Crystal & Symmetry & Method & net magnetization [μB/atom] \\
\hline
NbSeI$_{3}$ & P2/c, #13 & r2SCAN+rVV10 & 0.00 \\